Task: estimate the r2SCAN+U result for the gallium uranium bromide GaUBr₅ (space group C2/c).
Answer: magnetic moment 0.29 μB per atom

Q: What does r2SCAN+U+rVV10 give for ordered Zr₀.₅Ti₀.₅Br₂ (space group Cm)?
A: The magnetic moment is 0.00 μB per atom.

Q: What does r2SCAN+U give for K2BaPu2O7 (space group I4/mmm)?
A: The magnetic moment is 0.00 μB per atom.

Task: estimate the r2SCAN+rVV10 result for the sodium copper thorium chloride NaCu₂ThCl₈ (space group P-1).
Answer: magnetic moment 0.00 μB per atom

Task: estimate the r2SCAN+U result for the lanthanum plutonium oxide La₆PuO₁₂ (space group R-3).
Answer: magnetic moment 0.11 μB per atom

Task: estimate the r2SCAN result for the sodium scandium osmium oxide Na₂ScOsO₆ (space group C2/m).
Answer: magnetic moment 0.00 μB per atom

Q: What does r2SCAN give for MgMnHfSe4 (space group Imma)?
A: The magnetic moment is 0.00 μB per atom.

Task: estimate the r2SCAN result for the Ta-Cr-Pt compound TaCrPt₆ (space group P4/mmm).
Answer: magnetic moment 0.46 μB per atom

Task: estimate the r2SCAN result for VRh2Zn (space group Fm-3m).
Answer: magnetic moment 0.23 μB per atom

Task: estimate the r2SCAN result for the strontium palladium oxide Sr₄Pd₄O₁₁ (space group Pm).
Answer: magnetic moment 0.00 μB per atom

Task: estimate the r2SCAN result for the niobium chromium boride Nb₃CrB₇ (space group Cmcm).
Answer: magnetic moment 0.10 μB per atom

Q: What does r2SCAN+U give for FeV4O12 (space group P1)?
A: The magnetic moment is 0.00 μB per atom.